{"formula": "Nb7As4", "sg": "C2/m", "xc": "DFT-r2SCAN", "ΔEf [eV atom⁻¹]": -0.66}
{"formula": "V3CoS6", "sg": "P6_322, no. 182", "xc": "DFT-r2SCAN", "ΔEf [eV atom⁻¹]": -1.01}
{"formula": "In4Au2Pt", "sg": "P-1, no. 2", "xc": "DFT-r2SCAN", "ΔEf [eV atom⁻¹]": -0.34}
{"formula": "Pt9Pd2Sb", "sg": "P4/mmm, no. 123", "xc": "DFT-r2SCAN", "ΔEf [eV atom⁻¹]": -0.07}
{"formula": "In5Ca6N", "sg": "R-3c, no. 167", "xc": "DFT-r2SCAN", "ΔEf [eV atom⁻¹]": -0.65}
{"formula": "Ga3ZnPd4Ba2", "sg": "P-4m2, no. 115", "xc": "DFT-r2SCAN", "ΔEf [eV atom⁻¹]": -0.67}
{"formula": "BeRb2Se2", "sg": "Ibam, no. 72", "xc": "r2SCAN+rVV10", "ΔEf [eV atom⁻¹]": -1.23}
{"formula": "Ni9InAl2", "sg": "P4/mmm", "xc": "DFT-r2SCAN", "ΔEf [eV atom⁻¹]": -0.29}
{"formula": "inverse spinel copper cobaltite", "sg": "Imma, no. 74", "xc": "r2SCAN+U", "ΔEf [eV atom⁻¹]": -1.09}
{"formula": "Na16Ba6N", "sg": "Im-3m", "xc": "DFT-r2SCAN", "ΔEf [eV atom⁻¹]": -0.08}
{"formula": "Nb3CoN", "sg": "Cmcm", "xc": "DFT-r2SCAN", "ΔEf [eV atom⁻¹]": -0.63}
{"formula": "CuV4S8", "sg": "F-43m", "xc": "DFT-r2SCAN", "ΔEf [eV atom⁻¹]": -1.02}
{"formula": "Cr3VP6O24", "sg": "P1, no. 1", "xc": "r2SCAN+U", "ΔEf [eV atom⁻¹]": -2.23}
{"formula": "MnCl2F", "sg": "C2/m", "xc": "r2SCAN+U", "ΔEf [eV atom⁻¹]": -1.74}
{"formula": "C8H24Cl2CuN4O8", "sg": "P-1, no. 2", "xc": "r2SCAN+rVV10", "ΔEf [eV atom⁻¹]": -0.22}
{"formula": "PaY2Li3S6", "sg": "C2/m, no. 12", "xc": "DFT-r2SCAN", "ΔEf [eV atom⁻¹]": -1.95}
{"formula": "In2O3", "sg": "R-3", "xc": "DFT-r2SCAN", "ΔEf [eV atom⁻¹]": -1.76, "expt.": "In2O3 (Ia-3): formation enthalpy = -927.4 kJ/mol (298 K)"}
{"formula": "Al2GeCl8", "sg": "C2/m", "xc": "r2SCAN+rVV10", "ΔEf [eV atom⁻¹]": -1.57}
{"formula": "In4Pd17Se4", "sg": "I4/m, no. 87", "xc": "DFT-r2SCAN", "ΔEf [eV atom⁻¹]": -0.43}
{"formula": "FeScGe", "sg": "Pnma, no. 62", "xc": "DFT-r2SCAN", "ΔEf [eV atom⁻¹]": -0.58}
{"formula": "AgCs2AsI6", "sg": "Fm-3m, no. 225", "xc": "r2SCAN+rVV10", "ΔEf [eV atom⁻¹]": -0.88}
{"formula": "Ga3Ge", "sg": "Fm-3m, no. 225", "xc": "DFT-r2SCAN", "ΔEf [eV atom⁻¹]": 0.27}
{"formula": "InSr11Sb9", "sg": "Iba2, no. 45", "xc": "r2SCAN+rVV10", "ΔEf [eV atom⁻¹]": -1.23}
{"formula": "InAuPtTe3", "sg": "Cmcm, no. 63", "xc": "r2SCAN+rVV10", "ΔEf [eV atom⁻¹]": -0.29}
{"formula": "Bi2CaBa2", "sg": "P-3m1, no. 164", "xc": "r2SCAN+rVV10", "ΔEf [eV atom⁻¹]": -1.04}
{"formula": "Mn3Ni12Ag", "sg": "P4/mmm", "xc": "DFT-r2SCAN", "ΔEf [eV atom⁻¹]": -0.08}
{"formula": "Ga4Zr3", "sg": "Cmcm, no. 63", "xc": "DFT-r2SCAN", "ΔEf [eV atom⁻¹]": -0.65}
{"formula": "AgScY2C", "sg": "P4/mmm, no. 123", "xc": "DFT-r2SCAN", "ΔEf [eV atom⁻¹]": -0.37}
{"formula": "CsSeO3F", "sg": "P21/c", "xc": "DFT-r2SCAN", "ΔEf [eV atom⁻¹]": -1.44}
{"formula": "Pd2Co2ZrHf2As4", "sg": "Pm, no. 6", "xc": "DFT-r2SCAN", "ΔEf [eV atom⁻¹]": -0.77}
{"formula": "CsGeAsTe3", "sg": "P21/m", "xc": "r2SCAN+rVV10", "ΔEf [eV atom⁻¹]": -0.39}
{"formula": "NiCoMo", "sg": "Imm2, no. 44", "xc": "DFT-r2SCAN", "ΔEf [eV atom⁻¹]": 0.08}